First-principles data

| crystal | space group | system | method | remark | result | experiment |
|---|---|---|---|---|---|---|
| LiMg2NS | P4/mmm | - | PET-OMat-S (machine-learned potential) | - | lowest q = 0 optical phonon frequency ν_opt (minus sign if imaginary) 55.09 1/cm | - |
| Na5AuO2Te | P4/mmm | - | r²SCAN+D3(BJ) | doubtful: it includes the strain energy of another functional's geometry | ΔEf -1.23 eV atom⁻¹ | - |
| Zn3SSe2 | No. 119 | (001) biaxial strain, ε = +0.8% | mTASK | - | calculated E_gap 3.30 eV | - |
| Sr6SnS8 | No. 225 | same cell size and shape as Ca6SnS8 | PBEsol | - | lowest q = 0 optical phonon frequency ν_opt (minus sign if imaginary) 60.01 1/cm; birefringence Δn (ne − no) 0.000 | - |
| BaSr3Bi2In2S10 | No. 8 | - | PBEsol | - | ΔEf -1.29 eV atom⁻¹ | - |
| MgGa2SnAs4 | No. 121 | - | PBEsol | - | electron band mass 0.03 m₀ | - |
| GaP | No. 36 | - | PBEsol | - | calculated E_gap 1.29 eV | GaP (cubic, F-43m): band gap 2.26 eV (300 K) |
| Ru2N | No. 166 | 8 GPa | PET-OMat-S (machine-learned potential) | - | volume per atom 10.9 Å3/atom | - |
| NbReS3Se | No. 156 | - | rVV10 | - | stiffness matrix element C33 80.09 GPa; stiffness matrix element C44 11.48 GPa; Poisson's ratio (Hill) 0.316 | - |
| AlB3N3As | No. 160 | - | LAK | doubtful: it includes the strain energy of another functional's geometry | ΔEf -0.45 eV atom⁻¹ | - |
| Sr4Te3 | No. 166 | uniaxial [11-20] strain of +2% | MS1 | - | E(ε) − E(0) 1.713 meV/atom; uniaxial stress (tension positive) 0.707 GPa | - |
| CdMg4O5 | No. 119 | - | MACE-MPA-0 (machine-learned potential) | - | bulk modulus K 104 GPa | - |
| Ti2PtS3Se3 | No. 156 | - | optB88-vdW | - | calculated E_gap 0.00 eV | - |
| V2GaC | P63/mmc | - | optB88-vdW | - | volume per atom 12.0 Å3/atom | - |
| Ba4Cd2BiAsSb2 | No. 6 | - | PBEsol | - | volume per atom 35.2 Å3/atom | - |
| Ba2ZrTaO6 | Fm-3m | on the lattice of Ba2TiTaO6 | r²SCAN | - | λe-ph 0.184; electron mean free path (EMFP) at 300 K 17.73 nm | - |